DFT results

formula & symmetry & theory & result \\
\hline
Na2TlAs5S9 & P1 & r2SCAN+rVV10 & volumetric mass density 3.66 g cm⁻³; atomization energy per atom 3.24 eV/atom \\
Ba$_{2}$MgF$_{6}$ & No. 139 & r2SCAN+rVV10 & volumetric mass density 5.24 g cm⁻³; energy above the convex hull of competing phases -4 meV per atom; atomization energy per atom 5.41 eV/atom \\